Computed values

| Compound | Symmetry | Theory | Remark | Result |
|---|---|---|---|---|
| BaBiO3 | Pm-3m | r2SCAN meta-GGA | has imaginary modes | softest phonon mode frequency (negative if unstable) -295 cm^-1 |
| Cu3AsO4 | P-43m, no. 215 | r2SCAN+SOC | The undoped crystal's own electrons and holes change the coefficient by 10 μV/K or more up to 10²¹ per cm³ at 300 K, up to 10²¹ at 600 K and up to 10²¹ at 900 K, and the second set's often at heavier doping and lower temperature too. Those values, of which some even have their sign reversed, hang on the overlap, and on giving electrons and holes the same relaxation time. r2SCAN can close a real gap. HSE06 gives these bands a gap of 0.36 eV | intrinsic charge-carrier density (n_i, 300 K) 1e+21 cm^-3; intrinsic charge-carrier density (n_i, 600 K) 1.2e+21 cm^-3; intrinsic charge-carrier density (n_i, 900 K) 1.3e+21 cm^-3 |